Calculated properties

formula	space group	case	functional	remark	result	experimental value
Ba₄TeSe₃	Im-3m, no. 229	-	LDA	-	hole mass (harmonic mean over directions) 0.244 m_e	-
Mg₂Al₂S₅	C2/m, no. 12	-	r²SCAN+D3(BJ)	-	hole mass (harmonic mean over directions) 0.859 m_e	-
Pt2Te2Se3S5	P1	-	r²SCAN+rVV10	doubtful: the gap is so narrow that the bands may be inverted	hole mass (harmonic mean over directions) 0.689 m_e	-
alpha-PbO2-type GeO₂	-	-	HSE06	-	hole mass (harmonic mean over directions) 0.975 m_e; shear modulus (Hill average) 149.6 GPa; Young's modulus (Hill average) 378.2 GPa; Poisson's ratio (Hill average) 0.264; longitudinal speed of sound in a polycrystal 8.555 km/s; transverse speed of sound in a polycrystal 4.845 km/s	GeO2 (amorphous): Poisson's ratio 0.192, longitudinal speed of sound 3510 m/s; GeO2 (amorphous, vitreous): Young's modulus 43.3 GPa (298 K); GeO2 (rutile structure, P42/mnm): shear modulus 150.8 GPa (298 K, isotropic average); GeO2 (rutile, P42/mnm): transverse speed of sound 4.9 km/s (298 K)
Cs₂CaH₄	I4/mmm, no. 139	-	AK13	-	hole mass (harmonic mean over directions) 2.388 m_e	-
CsKNa2Se2	P4mm	-	PBEsol	-	hole mass (harmonic mean over directions) 1.099 m_e	-
Ga₂AlP₂Sb	Imm2, no. 44	-	r²SCAN+SOC	-	hole mass (harmonic mean over directions) 0.209 m_e	-
Mo₄S₂Te₅Se	Pm, no. 6	-	rVV10	-	hole mass (harmonic mean over directions) 1.793 m_e; shear modulus (Hill average) 26.78 GPa; Young's modulus (Hill average) 66.62 GPa; highest zone-centre vibration of the computed cell 359.5 cm⁻¹; energy of mixing from Mo2STe3 and Mo2SSe3 in the Pmn21 structure -0.245 meV/atom; Poisson's ratio (Hill average) 0.244	-
Rb₂Cs₂Au₈AsP₃	C222, no. 21	-	PBEsol	-	hole mass (harmonic mean over directions) 0.255 m_e; median energy of the optical transitions 2.225 eV; energy of mixing from RbCsAu4P2 and RbCsAu4As2 in the I-4m2 structure 1.125 meV/atom	-
Mn2GeBr6	C2/m	-	rVV10	doubtful: differences from other cells or methods may come from unequal k-meshes, smearings or other settings	hole mass (harmonic mean over directions) 3.740 m_e	-
Mg2ZnHgSSe3	Pm	-	r2SCAN	-	hole mass (harmonic mean over directions) 0.347 m_e	-
Y₂LuScO₆	P-6m2, no. 187	-	SCAN+rVV10	-	hole mass (harmonic mean over directions) 1.070 m_e	-
K3ScH6	C2/m	-	PBEsol	-	hole mass (harmonic mean over directions) 1.755 m_e; highest zone-centre vibration of the computed cell 1378 cm⁻¹	-
Rb₂PdI₆	I4/m, no. 87	-	PBEsol	doubtful: it relaxed to a cell whose proportions differ from the given one's by over 8%	hole mass (harmonic mean over directions) 0.602 m_e; shear modulus (Hill average) 3.39 GPa; Young's modulus (Hill average) 9.42 GPa; elastic constant C11 26.75 GPa; elastic constant C12 3.98 GPa	-
Hf₂S₃Se	Pm, no. 6	ultrathin sheet, number of layers: 3	GAM	-	hole mass (harmonic mean over directions) 0.246 m_e	-
CsRb₃Na₂As₂	P3m1, no. 156	-	HSEsol	doubtful	hole mass (harmonic mean over directions) 0.921 m_e	-
Cs₂CoSeSF	P3m1, no. 156	-	HSE06	doubtful	hole mass (harmonic mean over directions) 1.431 m_e	-
Ag2SnSTe2	Cmc21	-	r²SCAN+D3(BJ)	doubtful: the gap is so narrow that the bands may be inverted	hole mass (harmonic mean over directions) 0.885 m_e	-
Cs₂K₂CdP₂	R-3m, no. 166	-	SOGGA	-	hole mass (harmonic mean over directions) 1.390 m_e	-
HfP₂O₆ClF	P3m1, no. 156	-	r²SCAN+D3(BJ)	doubtful	hole mass (harmonic mean over directions) 2.682 m_e	-
FrNa2P	Pmmn	-	SCAN+rVV10	-	hole mass (harmonic mean over directions) 1.234 m_e	-
Cd₂SnSe₄	I-4, no. 82	-	HSE06	-	hole mass (harmonic mean over directions) 0.358 m_e	-
CaGa₂P₂O₇	R32, no. 155	-	LMBJ	doubtful	hole mass (harmonic mean over directions) 2.829 m_e	-
CsLuTe₂	R-3m, no. 166	-	PBEsol	-	hole mass (harmonic mean over directions) 0.290 m_e; shear modulus (Hill average) 18.31 GPa; Young's modulus (Hill average) 45.78 GPa; elastic constant C11 53.62 GPa; elastic constant C12 14.75 GPa	-
Cu₃ScAl₂SiSe₈	P-4, no. 81	-	TASK	doubtful	hole mass (harmonic mean over directions) 1.437 m_e	-
Cs₄H₃Br	Pmmm, no. 47	-	MS2	doubtful	hole mass (harmonic mean over directions) 1.074 m_e	-
IrRh₃P₈	P1, no. 1	-	v2-sregTM	doubtful	hole mass (harmonic mean over directions) 0.315 m_e	-
Ba₆PtS₅	C2/m, no. 12	-	r2SCAN	doubtful	hole mass (harmonic mean over directions) 0.983 m_e	-
In₂Ga₃P₃S₃	Pmm2, no. 25	-	r2SCAN	-	hole mass (harmonic mean over directions) 0.952 m_e; shear modulus (Hill average) 29.06 GPa; Young's modulus (Hill average) 73.59 GPa; Poisson's ratio (Hill average) 0.266; longitudinal speed of sound in a polycrystal 4.721 km/s; transverse speed of sound in a polycrystal 2.665 km/s	-
half-Heusler ZrNiGe	-	-	r2SCAN	-	hole mass (harmonic mean over directions) 0.537 m_e	-
Hf2ZrPd4As4	I-42m	-	r²SCAN+rVV10	-	hole mass (harmonic mean over directions) 0.269 m_e	-
HgZn4S2Te3	Cm	-	LDA	doubtful	hole mass (harmonic mean over directions) 0.477 m_e	-